First-principles data

Calculations on a nearest-neighbor Ge<sub>Si</sub>–N<sub>O</sub> pair in low quartz (silica) (charge +1, spin 1, about C1 symmetry, nucleus: O with 2 Si at 1.58 to 1.64 Å, 2.67 Å from the atom with the most spin) with r²SCAN on HSE06 geometries (remark: in a test radical the isotropic part was over 25% off the all-electron value) yield an isotropic ¹⁷O hyperfine coupling a of -1.10 MHz and an axial ¹⁷O hyperfine coupling b (A∥ = a + 2b) of -3.16 MHz. Calculations on C<sub>O</sub> in monoclinic hafnium oxide (No. 14) (charge -1, spin 1/2, on the O site with 4 Hf at a mean 2.20 Å, about C1 symmetry, nucleus: O with 4 Hf at 2.13 to 2.27 Å, 2.66 Å from the atom with the most spin) with DD-PBE0 on HSE06 geometries (remark: this charge is never the stable one) yield an isotropic ¹⁷O hyperfine coupling a of -7.84 MHz, an axial ¹⁷O hyperfine coupling b (A∥ = a + 2b) of -4.36 MHz, a quadrupole coupling eQVzz/h of ¹⁷O of -0.72 MHz and a net spin on the atom (in its Voronoi cell) of 0.025 electrons.